DFT results

According to r²SCAN+rVV10, Sc$_{2}$Gd$_{2}$BI$_{5}$ in C2/m has a net moment of 0.00 μB per atom.
According to DFT (r2SCAN), Rh$_{6}$CoCr$_{5}$ in Immm has a net moment of 0.00 μB per atom.
At the r²SCAN+rVV10 level, KCe3S6 in P21/m shows a net moment of 0.00 μB per atom.
According to r²SCAN+rVV10, ZrLaSe$_{3}$ in C2/m has a net moment of 0.00 μB per atom.
At the DFT (r2SCAN) level, Sn$_{2}$Mn$_{3}$Ge in P6/mmm shows a net moment of 1.25 μB per atom.
At the DFT (r2SCAN) level, CuAg$_{2}$F$_{4}$ in C2/m shows a net moment of 0.00 μB per atom.
According to DFT (r2SCAN), Ga$_{3}$Co$_{2}$Fe$_{3}$ in R3m has a net moment of 1.24 μB per atom.
At the DFT (r2SCAN) level, Sc2MnNi3 in P63/mmc shows a net moment of 0.59 μB per atom.